Calculated properties

Q: What does r2SCAN+rVV10 give for Fm-3m HfN(100) deposited on P6_3/mmc NiSb(10-10)?
A: The work of separation per unit area is 1.62 J/m^2, the minimum distance across the interface d_min is 2.86 Å and the contact potential difference Φ(film) − Φ(substrate) is -2.56 eV.

Task: estimate the r2SCAN+rVV10 result for Im-3m Li(100) deposited on Pm-3m LaPd3(100), lattice match 2.
Answer: work of separation per unit area 2.71 J/m^2, minimum distance across the interface d_min 2.44 Å and contact potential difference Φ(film) − Φ(substrate) -1.78 eV

Task: estimate the r2SCAN+rVV10 result for P42/mnm MnF2(101) on P42/mnm ZnF2(101), fit 3.
Answer: work of separation per unit area 1.52 J/m^2, minimum distance across the interface d_min 2.04 Å and interface dipole Δ -0.0744 eV

Q: What does r2SCAN+rVV10 give for a Cu(111)/LaAlO3(10−14) (rhombohedral perovskite type) stack (remark: this method failed a lab check: a work of adhesion's change between two substrates)?
A: The interface separation energy is 1.10 J/m^2, the interfacial work of adhesion (bounded above by 2γ of the metal) is 1.10 J/m^2 and the wetting angle is 114 deg.

Q: What does r2SCAN+rVV10 give for Aea2 Si2CN4(100) deposited on Fm-3m RbI(100)?
A: The work of separation per unit area is 0.272 J/m^2, the minimum distance across the interface d_min is 2.58 Å and the interface dipole Δ is 0.235 eV.

Task: estimate the r2SCAN+rVV10 result for Pna21 BeSiN2(100) on Fm-3m CaO(100), fit 2.
Answer: work of separation per unit area 1.71 J/m^2, minimum distance across the interface d_min 1.67 Å and interface dipole Δ 2.48 eV

Q: What does r2SCAN+rVV10 give for Fm-3m Rh(111) deposited on P-3m1 TiS2(0001) (remark: this method failed a lab check: work of separation)?
A: The work of separation per unit area is 1.75 J/m^2.

Q: What does r2SCAN+rVV10 give for R-3 ZnPtF6(01-12) deposited on I-42d CuInSe2(101)?
A: The work of separation per unit area is 0.395 J/m^2, the minimum distance across the interface d_min is 2.25 Å and the interface dipole Δ is 1.57 eV.

Q: What does r2SCAN+rVV10 give for C2/m Gd3BiO3(100) deposited on P-4m2 InGaAs2(100) [zincblende (110)]?
A: The work of separation per unit area is 1.21 J/m^2, the minimum distance across the interface d_min is 2.25 Å and the interface dipole Δ is -1.14 eV.

Task: estimate the r2SCAN+rVV10 result for I4/mmm Pt2Si(101) deposited on P2_1/c La2Si2O7(001) (remark: this method failed a lab check: work of separation).
Answer: work of separation per unit area 0.823 J/m^2

Task: estimate the r2SCAN+rVV10 result for R-3m YOF(0001) on P-3m1 BaMg2Sb2(0001).
Answer: work of separation per unit area 0.378 J/m^2, minimum distance across the interface d_min 2.08 Å and interface dipole Δ -1.04 eV

Q: What does r2SCAN+rVV10 give for Fd-3m SrPd2(111) deposited on Pm-3m ScPd3(111)?
A: The work of separation per unit area is 2.51 J/m^2, the minimum distance across the interface d_min is 2.71 Å and the contact potential difference Φ(film) − Φ(substrate) is -1.66 eV.